{"compound": "InGaZnO4 in a low-density amorphous state at 4.75 g/cm³", "system": "In atom (bonded to 5 O; 3.99 Å from the defect) at an O vacancy holding one H (charge +1; as H on metal; the missing O was bonded to 1 Ga and 3 Zn; nearest metals Ga at 1.7 Å, Zn at 2.0 Å, Zn at 2.3 Å, Zn at 2.6 Å and Ga at 3.8 Å)", "method": "r²SCAN", "remark": "such values missed their lab check, which had only other elements; a learned potential made the glass", "¹¹⁵In quadrupolar coupling constant C_Q [MHz]": 242, "EFG tensor asymmetry": 0.60}